First-principles data

[HSE06] an adatom of Si on free-standing monolayer 2H-MoTe2: highest thermodynamically stable charge state = 2 e, lowest stable charge state = -1 e
[PBE0-D3(BJ)] gaseous SbMeCl2: dipole moment = 3.07 D, orbital energy of the HOMO = -7.67 eV, calculated HOMO-LUMO energy gap = 6.06 eV, ZPE correction to the electronic energy = 101.0 kJ/mol, S° at T = 298 K = 353 J/(mol K), harmonic IR peak position of the most intense band = 353 cm^-1
[rev-vdW-DF2] SiCl4 adsorbed on bare Ni(100), coverage 1.04 per nm², intact (remark: the same calculation in r2SCAN+rVV10 missed its lab check; at best metastable, as a reacted form is lower in r2SCAN+rVV10): adsorption energy, negative when adsorption is favourable = -0.51 eV
[harmonic transition-state theory on RPBE//rev-vdW-DF2] MoSi2(112) surface reaction cyclo[CH(SiI2)CHCHCHCH]* → cyclo[CH(SiI)CHCHCHCH]* + I* (tetragonal crystal structure, silicon termination) (remark: the surface itself rearranges): log10 of the rate constant of the forward reaction in s⁻¹ at 200 °C = 7.9, log10 of the rate constant of the forward reaction in s⁻¹ at 300 °C = 8.7, log10 of the rate constant of the forward reaction in s⁻¹ at 400 °C = 9.2, common logarithm of the rate constant of the back reaction in s⁻¹ per site, at 300 °C and unit coverages = 3.1
[ωB97X-D3(BJ)] gaseous BH2(OSiMe3)⁺, doublet, cation of: (trimethylsiloxy)borane: r(B-H) (center to ligand) = 1.192 Å, interatomic distance d(B-O) = 1.368 Å, H–B–H valence angle = 125 degrees, smallest H–B–O valence angle = 117 degrees, maximum H–B–O valence angle = 118 degrees
[HSE06 (relaxed in HSE06)] O vacancy occupied by a single H atom in amorphous In-Ga-Zn-O (In:Ga:Zn = 3:1:1), site-averaged, EF at the CBM, relative to ½O2 and ½H2 (remark: a learned potential made the glass; not checked against measurements): E_f (q = +1) = 2.71 eV
[DD-PBE0 + transition-state theory with r2SCAN prefactors] O vacancy occupied by a single H atom in amorphous In-Ga-Zn-O (In:Ga:Zn = 1:1:4), site average (remark: a learned potential made the glass; not checked against measurements; in r2SCAN it would probably ionise first at some sites): base-10 logarithm of the transition-state-theory rate (per second) of the lowest-barrier H hop between metal neighbors, q = +1, 100 °C = -11.6, base-10 logarithm of the transition-state-theory rate (per second) of the lowest-barrier H hop between metal neighbors, q = +1, 250 °C = -4.5, base-10 logarithm of the transition-state-theory rate (per second) of the lowest-barrier H hop between metal neighbors, q = +1, 400 °C = -0.5
[r2SCAN] HZO (space group Pc, monoclinic), Co_Hf center, total magnetic moment 4 μB for q = -1 and 3 μB for q = -2 (remark: such values missed their lab check): emission linewidth at 0 K for electron capture by the -1 charge state = 0.54 eV
[ωB97M-V//ωB97X-D3(BJ)] gaseous TiCl3(NH2), name: amidotrichlorotitanium: N 2p character of the vertically ionized orbital = 67 %, Cl 3p character of the vertically ionized orbital = 26 %, Ti 3d character of the vertically ionized orbital = 6 %, r_rms (ionized orbital, vertical ionization) = 1.8 Å
[PBE0-D3(BJ)/SMD//B3LYP-D4] the aqueous cleavage of the Si-Si bond of SiH2-SiH2 in the ring SiH2(SiH2)3 (a cluster model of amorphous silicon) by HF, 3 further explicit waters, etchant at 1 mol/L, associative path (remark: this method missed its lab check; the change with temperature is unreliable): decadic logarithm of the Eyring–Polanyi rate per bond in s⁻¹ at 80 °C with etchant at 1 mol dm⁻³ = 0.7
[r2SCAN] amorphous InGaZnO4 with a low mass density of 4.75 g cm⁻³, Ga atom (bonded to 4 O; 3.39 Å from the defect) at an O vacancy holding one H (charge +1; as H on metal; the missing O was bonded to 1 In and 2 Ga; nearest metals In at 2.0 Å, Ga at 2.7 Å, Ga at 2.9 Å, Zn at 3.2 Å and Zn at 3.3 Å) (remark: not checked against measurements; a learned potential made the glass; includes a lasting rearrangement of the glass; without the cell's charged background, about 0.2 eV higher per unit of positive charge; with the core hole its sign may differ): initial-state Ga 1s core-level shift (CLS) from the mean Ga binding energy in the defect-free film = -0.08 eV, initial-state ΔBE(Ga 1s) vs. the same atom without the defect = 0.08 eV
[PBEsol on r2SCAN geometries] copper (space group Fm-3m, cubic), vacancy-mediated Co diffusion, substitutional on the Cu site, paired with V_Cu (remark: not checked against measurements): 3D migration barrier = 1.05 eV, peak energy of the highest impurity–vacancy exchange step, measured from the most strongly bound impurity–vacancy pair = 1.05 eV, solute–vacancy binding enthalpy at 0 K (positive when the pair is bound) = 0.04 eV
[r2SCAN + Landauer transport] cobalt impurity at the Σ5 (210)[001] symmetric tilt boundary in fcc rhodium, substitutional (Rh replaced), solute loading 6.19 atoms per nm² (remark: this method missed its lab check on pure metals' clean boundaries; what a magnetic solute adds depends strongly on the functional; may not be converged): solute-induced increase in specific grain boundary resistance = 0.266 fΩ m², areal resistance = 0.575 fΩ m², mean electron reflectivity = 57.5 %, Landauer–Büttiker conductance per unit area = 1.001 ×10¹⁵ S/m²
[r2SCAN] CuAu-ordered GaAlAs2, Ir_Al center, atomically ordered alloy (remark: the spin is unsure; a lower state may be missing): no. of unpaired e⁻ (charge +1) = 1, on-site magnetic moment of Ir in the +1 charge state, integrated over the PAW sphere = 0.40 μB
[RPBE-D3//r2SCAN+rVV10] TaF5 on α-cristobalite SiO2(101) with 4.9 single silanols per nm², not dissociated, surface concentration 0.61E14 cm-2 (remark: the same calculation in r2SCAN+rVV10 missed its lab check; counts from the monomer, though the vapour can be largely dimers): adsorption energy, negative when adsorption is favourable = -0.97 eV
[B2GP-PLYP-D3(BJ)//ωB97X-D3(BJ)] gas-phase dissociative ionization e⁻ + Sr(allyl)2 → Sr(allyl)⁺ + allyl + 2 e⁻ (remark: not checked against measurements): thermochemical onset at 0 K = 7.41 eV